DFT results

At the B3LYP-D4/C-PCM level, the Hf-O bond of Hf(OH)3-OTi(OH)3 (model cluster of doped or mixed HfO2) cleaved in water by H3PO4 (3 added explicit waters, c(etchant) = 1 mol/L, via initial addition of the new group to the metal) (remark: this method missed its lab check; the metal has fewer neighbors than in many solids, so may react far more easily than its film; the metal may hold too few waters; ωB97M-V's barriers on metals are below measured ones; forms with a further bridge, which can be much lower, were left out) shows a rise in G at 25 °C evaluated between the same two points as the ωB97M-V barrier of 84.9 kJ/mol.